DFT results

Compound; Space group; Case; Theory; Remark; Electron work function [eV]
TiNbMoZn; P4mm, tetragonal; (110) facet, 6.9-Å-thick slab; PBEsol; -; 4.61
W6Ag; R-3, rhombohedral; (11-20) facet, 11.9-Å-thick slab; vdW-DF-cx; -; 4.33
Sc4PdNi3; R-3m; (10-10) surface, 5.2 Å film; LDA; -; 2.89
SrLa4; I4/mmm, tetragonal; (110) facet, 7.8-Å-thick slab; r2SCAN; -; 2.71
Ag4Zn5; I4/mmm; (100) surface, 12.4 Å film; PBEsol; -; 4.25
Ti4AlGeN2; P-6m2, hexagonal; (11-20) facet, 4.5-Å-thick slab; HSE06; -; 3.45
Co3Pt3Ni2; Immm, orthorhombic; (100) facet, 5.4-Å-thick slab; HSE06; -; 4.51
Sr3In4Ga2; C2/m, monoclinic; (010) facet, 7.3-Å-thick slab; r2SCAN; -; 3.52
Y2RhSn; P2_1/m, monoclinic; (100) facet, 5.8-Å-thick slab; HSE06; -; 3.87
YScCu; I4mm, tetragonal; (110) facet, 9.4-Å-thick slab; SOGGA; -; 3.06
LaSn; Cmcm; (001) surface, 6.6 Å film; TM; -; 3.09
Ti2TaCu6; P6/mmm, hexagonal; (11-20) facet, 10.9-Å-thick slab; LDA; -; 4.82
Hf4RuRh3; I4/mmm; (100) surface, 9.0 Å film; r2SCAN; -; 4.18
La4AgAl; P4/mmm, tetragonal; (110) facet, 5.4-Å-thick slab; r2SCAN; -; 3.08
Pt2Cu; Pnma, orthorhombic; (100) facet, 7.6-Å-thick slab; HISS+SOC; -; 5.42
Ti4SnPN2; P-6m2, hexagonal; (11-20) facet, 4.7-Å-thick slab; r2SCAN; -; 3.71
Sc2O; I4_1/amd, tetragonal; (110) facet, 10.8-Å-thick slab; HSE06; -; 3.16
MnFeAl2; -; (110)-oriented film, ~8 Å thick, outermost Al replaced by In; HSE06; doubtful; 4.11
Ni5AsTe2; -; Bi on the As site (Bi_{As}) in a sheet, substituted fraction x = 1/4; r2SCAN; -; 4.38
Sr4Ag; I4/m, tetragonal; (001) facet, 8.1-Å-thick slab; HSE03; -; 2.64
CoPdSi4; R-3m, rhombohedral; (11-20) facet, 3.9-Å-thick slab; PBEsol; -; 4.67
Rh4NiIn5; P4/mmm, tetragonal; (110) facet, 8.8-Å-thick slab; r²SCAN+rVV10; -; 4.64
Ba5Ga; P4/mmm, tetragonal; (110) facet, 11.7-Å-thick slab; GAM; -; 2.44
Co2GaGe; Fm-3m, cubic; (110) facet, 8.1-Å-thick slab; HSE06; doubtful; 4.28